DFT results

Task: estimate the r2SCAN+rVV10 with HSE06 band edges result for ZrS2 on MoSSe (remark: this method failed a lab check: barrier for holes).
Answer: valence-band offset (MoSSe minus ZrS2) 1.35 eV

Q: What does r2SCAN+rVV10 with HSE06 band edges give for 1L-Ca(OH)2/1L-SiH (remark: this method failed a lab check: barrier for holes)?
A: The valence-band offset (SiH minus Ca(OH)2) is 0.540 eV.

Task: estimate the r2SCAN+rVV10 with HSE06 band edges result for 1L-PbI2/1L-PtO2 (remark: this method failed a lab check: barrier for holes).
Answer: valence-band offset (PtO2 minus PbI2) -1.37 eV

Q: What does r2SCAN+rVV10 with HSE06 band edges give for 1L-MoSeS/1L-WSe2 (remark: this method failed a lab check: barrier for holes)?
A: The valence-band offset (WSe2 minus MoSeS) is 1.02 eV.

Q: What does r2SCAN+rVV10 with HSE06 band edges give for 1L-PtSe2/1L-MoSTe (remark: this method failed a lab check: barrier for holes)?
A: The valence-band offset (MoSTe minus PtSe2) is 0.916 eV.

Q: What does r2SCAN+rVV10 with HSE06 band edges give for 1L-PtSeTe/1L-Mo0.25W0.75Te2 (remark: this method failed a lab check: barrier for holes)?
A: The valence-band offset (Mo0.25W0.75Te2 minus PtSeTe) is -0.0659 eV.

Task: estimate the r2SCAN+rVV10 with HSE06 band edges result for PtSeTe on WSSe (remark: this method failed a lab check: barrier for holes).
Answer: valence-band offset (WSSe minus PtSeTe) -0.382 eV

Q: What does r2SCAN+rVV10 with HSE06 band edges give for LaOCl on MgPSe3 (remark: this method failed a lab check: barrier for holes)?
A: The valence-band offset (MgPSe3 minus LaOCl) is 1.47 eV.